r²SCAN predicts that the Fe-Rh-Ir compound Fe3RhIr2 (Cmmm) has a formation energy of -0.21 eV per atom.